Simulation summary

crystal & symmetry & theory & remark & formation energy [eV per atom] \\
\hline
trigonal PbBeZnSe$_{3}$ & #156 & PET-OMat-S (machine-learned potential) & - & -0.52 \\
monoclinic Ge$_{2}$PbSe$_{3}$ & P2$_{1}$/m & PET-OMat-S (machine-learned potential) & - & -0.26 \\
Sn7S5Se2 & R-3m & DFT (PBEsol) & - & -0.45 \\
orthorhombic AgAu$_{7}$CuSn$_{3}$ & Imm2 & BLYP & doubtful: it includes the strain energy of another functional's geometry & 0.13 \\